Computed values

Within r²SCAN+rVV10, BeCO3(01-12) surface (P3121) is found to have a semilocal ionisation energy of 8.21 eV and a semilocal electron affinity of 1.55 eV. Within r²SCAN, ScTi2TaN4 (I4/mmm) is found to have a bulk modulus of 290 GPa.